First-principles data

Within AM05, Fe7PdPt8 [Cmmm] is found to have a net magnetization of 1.45 μ_B/atom.
Cu2FeH6 [Fm-3m] was studied in r²SCAN, where its net magnetization equals 0.18 μ_B/atom.
MgMn2S4 [Fd-3m] (-4.5% uniaxial strain along [110]) was studied in LDA, where its net magnetization equals 0.57 μ_B/atom.
V4Sn2O9F2 [C2/m] was studied in PBE+U, where its net magnetization equals 0.23 μ_B/atom.
Within PBEsol, Al2CoLa3O9 [P4/mmm] is found to have a net magnetization of 0.07 μ_B/atom.
Within PBE, L10-ordered GaMn (+1% (001) biaxial strain) is found to have a net magnetization of 1.24 μ_B/atom.
Within PBE, CaFeO6PbTa [F-43m] (remark: doubtful) is found to have a net magnetization of 0.10 μ_B/atom.
NiAs-type CrTe ((0001) in-plane biaxial strain of -3%, no out-of-plane cell relaxation) was studied in r²SCAN, where its net magnetization equals 1.82 μ_B/atom. When unstrained CrTe (hexagonal pyrrhotite structure, P63/mmc) is measured, the saturation moment per atom is 1.2 μB (0 K).
CrF3 [R-3c] (+3.6% (0001) biaxial strain) was studied in PBEsol, where its net magnetization equals 0.75 μ_B/atom.
Within PBEsol, HgNiO2 [R-3m] (using the CdNiO2 cell parameters) is found to have a net magnetization of 0.00 μ_B/atom.
Within HSE06, a sheet of CrSe2 is found to have a net magnetization of 0.81 μ_B/atom.
Cr2CuS4 [P2/m] was studied in PBE, where its net magnetization equals 0.72 μ_B/atom. In experiments on Cr2CuS4 (spinel, Fd-3m), the saturation moment per atom is 0.654 μB (4 K).